a free-standing (100) film of 8 cation layers cut from tetragonal (P42/nmc) Hf0.5Zr0.5O2, indexed on a 3.6 × 3.6 × 5.2 Å cell, Hf and Zr in alternate planes, 2×1 cell, bare by r2SCAN+rVV10 (remark: not checked against measurements; it may have no barrier to the lower form; only metastable) → average net cation charge from Bader analysis in cation layer 7, counted from the termination with the higher vacuum level 2.65 e, average net cation charge from Bader analysis in cation layer 8, counted from the termination with the higher vacuum level 2.60 e
slab model of the orthorhombic Pca21 HfO₂ (101) surface (free-standing, 8 cation layers), c as the polar axis, uptake of 3 H₂O per surface plus transfer of 1 H⁺ from the positive to the negative surface, cell area 36 Å² by r2SCAN+rVV10 (remark: not checked against measurements) → mean Bader charge of the cations in cation layer 7 from the face the polarization points toward 2.67 e, mean Bader charge of the cations in cation layer 8 from the face the polarization points toward 2.66 e